{"compound": "MoSn2S2Se4", "space_group": "P3m1", "system": "at 4.5 GPa", "method": "DFT (LDA)", "density of states N(E) averaged over approximately E_F ± 0.2 eV [states/eV per atom]": 0.196}
{"compound": "palladium silicide (Pd2Si)", "space_group": "P6_3/mmc", "system": "external pressure of 5 GPa", "method": "DFT (LDA)", "density of states N(E) averaged over approximately E_F ± 0.2 eV [states/eV per atom]": 0.446}
{"compound": "TiTe3", "space_group": "P4/mmm", "system": "-2% biaxial strain in the (110) plane", "method": "DFT-r2SCAN", "density of states N(E) averaged over approximately E_F ± 0.2 eV [states/eV per atom]": 0.498, "Fermi velocity averaged over the Fermi surface [10⁵ m/s]": 7.546, "spin polarization P close to the Fermi level [%]": 46.93, "largest local magnetic moment (spin contribution) [μ_B]": 1.647, "E_strained − E_unstrained [meV/atom]": 11.09, "avg. in-plane stress (+ = tension) [GPa]": -2.864}
{"compound": "ordered RhIn0.25Al0.75", "space_group": "P4/mmm", "system": "ε_biax = -3% in the (001) plane", "method": "AM05", "density of states N(E) averaged over approximately E_F ± 0.2 eV [states/eV per atom]": 0.280}
{"compound": "4H hexagonal silver", "system": "-2% uniaxial deformation along [11-20]", "method": "DFT-HSE06", "density of states N(E) averaged over approximately E_F ± 0.2 eV [states/eV per atom]": 0.236, "Fermi velocity averaged over the Fermi surface [10⁵ m/s]": 15.90}
{"compound": "Ni2CuTi5", "space_group": "Imm2", "method": "DFT-r2SCAN", "density of states N(E) averaged over approximately E_F ± 0.2 eV [states/eV per atom]": 1.360}
{"compound": "Sc5PSe4", "space_group": "I4/m", "system": "-1.6% uniaxial strain along [100]", "method": "DFT-PBEsol", "density of states N(E) averaged over approximately E_F ± 0.2 eV [states/eV per atom]": 0.500, "E_strained − E_unstrained [meV/atom]": 2.354, "σ_uniaxial (tensile > 0) [GPa]": -2.418}
{"compound": "Pd7PbP2", "space_group": "I4/mmm", "system": "ε_biax = -1.2% in the (001) plane", "method": "DFT-r2SCAN", "remark": "doubtful", "density of states N(E) averaged over approximately E_F ± 0.2 eV [states/eV per atom]": 0.406}
{"compound": "La2Pd4Pt2Al", "space_group": "C2/m", "method": "r²SCAN+rVV10", "density of states N(E) averaged over approximately E_F ± 0.2 eV [states/eV per atom]": 0.345}
{"compound": "cubic triniobium tin", "system": "ε_biax = -1% in the (110) plane", "method": "HSE12s", "remark": "doubtful: the cells may differ in a second way, such as a distortion that only some of them made, so their differences needn't come from the stated change", "density of states N(E) averaged over approximately E_F ± 0.2 eV [states/eV per atom]": 0.991}
{"compound": "alpha-Sn", "space_group": "Fd-3m", "system": "+1.5% shear strain between [001] and [110]", "method": "DFT-r2SCAN", "density of states N(E) averaged over approximately E_F ± 0.2 eV [states/eV per atom]": 0.033, "E_strained − E_unstrained [meV/atom]": 0.765, "σ_shear [GPa]": 0.462}
{"compound": "NbTa2SiC4", "space_group": "P3m1", "method": "DFT-HSE06", "density of states N(E) averaged over approximately E_F ± 0.2 eV [states/eV per atom]": 0.168, "G_VRH [GPa]": 90.77, "Young's modulus (Voigt–Reuss–Hill average) [GPa]": 239.4, "c11 [GPa]": 367.9, "c12 [GPa]": 132.8, "c13 [GPa]": 155.4}
{"compound": "Tl3AlSn4", "space_group": "Cmmm", "method": "DFT-HSE06", "remark": "doubtful", "density of states N(E) averaged over approximately E_F ± 0.2 eV [states/eV per atom]": 0.368}
{"compound": "Ca5Mg", "space_group": "C2/m", "method": "DFT-PBEsol", "density of states N(E) averaged over approximately E_F ± 0.2 eV [states/eV per atom]": 1.143, "G_VRH [GPa]": 8.01, "Young's modulus (Voigt–Reuss–Hill average) [GPa]": 21.14, "Poisson's ratio ν_H in the Hill approximation": 0.319, "v_L (polycrystal) [km s⁻¹]": 4.250, "polycrystalline transverse sound velocity [km s⁻¹]": 2.192}
{"compound": "Ti3S4Te2", "space_group": "P3m1", "method": "v2-sregTM", "density of states N(E) averaged over approximately E_F ± 0.2 eV [states/eV per atom]": 0.380}
{"compound": "VZnGa2", "space_group": "I-4m2", "system": "+2.4% uniaxial deformation along [001]", "method": "DFT-r2SCAN", "density of states N(E) averaged over approximately E_F ± 0.2 eV [states/eV per atom]": 0.417, "Fermi velocity averaged over the Fermi surface [10⁵ m/s]": 4.309, "E_strained − E_unstrained [meV/atom]": 5.303, "σ_uniaxial (tensile > 0) [GPa]": 4.870}
{"compound": "Ca2Rh3Pt", "space_group": "R-3m", "system": "at 7.5 GPa", "method": "DFT-r2SCAN", "density of states N(E) averaged over approximately E_F ± 0.2 eV [states/eV per atom]": 0.694}
{"compound": "RhNi2Cu2Al5", "space_group": "P4mm", "system": "ε_biax = -1% in the (001) plane", "method": "AM05", "density of states N(E) averaged over approximately E_F ± 0.2 eV [states/eV per atom]": 0.338}
{"compound": "barium titanium sulfide (BaTiS3)", "space_group": "Pm-3m", "method": "DFT (LDA)", "density of states N(E) averaged over approximately E_F ± 0.2 eV [states/eV per atom]": 0.282}
{"compound": "Fe6Al2O", "space_group": "Fm-3m", "method": "DFT-PBEsol", "density of states N(E) averaged over approximately E_F ± 0.2 eV [states/eV per atom]": 1.204, "spin polarization P close to the Fermi level [%]": -32.11, "largest local magnetic moment (spin contribution) [μ_B]": 1.333}
{"compound": "Ga4NP2Sb", "space_group": "Pm", "method": "DFT-PBEsol", "density of states N(E) averaged over approximately E_F ± 0.2 eV [states/eV per atom]": 0.167}
{"compound": "NbCo3Ni2", "space_group": "P4/mmm", "method": "MS2", "density of states N(E) averaged over approximately E_F ± 0.2 eV [states/eV per atom]": 0.872, "spin polarization P close to the Fermi level [%]": -42.59, "largest local magnetic moment (spin contribution) [μ_B]": 1.777}
{"compound": "Zr3Pd2NiAl3", "space_group": "P-62m", "system": "+1% uniaxial deformation along [11-20], cell otherwise fixed", "method": "DFT-PBEsol", "density of states N(E) averaged over approximately E_F ± 0.2 eV [states/eV per atom]": 0.475, "E_strained − E_unstrained [meV/atom]": 1.150, "σ_uniaxial (tensile > 0) [GPa]": 2.266}
{"compound": "Zr4Ir2Co", "space_group": "R-3m", "system": "ε_biax = +2% in the (0001) plane, all other strains zero", "method": "DFT-PBEsol", "density of states N(E) averaged over approximately E_F ± 0.2 eV [states/eV per atom]": 0.713, "spin polarization P close to the Fermi level [%]": 22.07, "largest local magnetic moment (spin contribution) [μ_B]": 0.996, "E_strained − E_unstrained [meV/atom]": 15.41, "avg. in-plane stress (+ = tension) [GPa]": 6.446}
{"compound": "Au3CuIn2", "space_group": "P3m1", "method": "optB86b-vdW", "density of states N(E) averaged over approximately E_F ± 0.2 eV [states/eV per atom]": 0.330}
{"compound": "Al3NbMo4", "space_group": "P4/mmm", "system": "ε_biax = -0.5% in the (100) plane", "method": "mTASK", "density of states N(E) averaged over approximately E_F ± 0.2 eV [states/eV per atom]": 0.505}
{"compound": "Al2B2P3Sb", "space_group": "P3m1", "system": "on the lattice of Al2B2P3As", "method": "OFR2", "density of states N(E) averaged over approximately E_F ± 0.2 eV [states/eV per atom]": 0.251}
{"compound": "Ti4Mn3Pd", "space_group": "P4/mmm", "method": "DFT (LDA)", "density of states N(E) averaged over approximately E_F ± 0.2 eV [states/eV per atom]": 0.762, "spin polarization P close to the Fermi level [%]": -19.86, "largest local magnetic moment (spin contribution) [μ_B]": 0.304}
{"compound": "Ru2BiO6", "space_group": "P-31m", "system": "ε_biax = +3% in the (0001) plane", "method": "DFT-r2SCAN", "remark": "doubtful: the average over energy may be far from the value at the Fermi level itself, and can even change the other way", "density of states N(E) averaged over approximately E_F ± 0.2 eV [states/eV per atom]": 0.749}
{"compound": "CoNiCu3", "space_group": "Imm2", "system": "+5.4% shear, axes [001] and [010]", "method": "DFT-PBEsol", "density of states N(E) averaged over approximately E_F ± 0.2 eV [states/eV per atom]": 0.987, "spin polarization P close to the Fermi level [%]": -60.95, "largest local magnetic moment (spin contribution) [μ_B]": 1.559, "E_strained − E_unstrained [meV/atom]": 10.74, "σ_shear [GPa]": 5.789}
{"compound": "Zr5In3", "space_group": "Cmmm", "method": "v2-sregTM", "density of states N(E) averaged over approximately E_F ± 0.2 eV [states/eV per atom]": 0.913}
{"compound": "Ti2V2C3", "space_group": "C2/m", "system": "ε_biax = -1.5% in the (001) plane", "method": "DFT-r2SCAN", "density of states N(E) averaged over approximately E_F ± 0.2 eV [states/eV per atom]": 0.391, "E_strained − E_unstrained [meV/atom]": 7.669, "avg. in-plane stress (+ = tension) [GPa]": -7.549}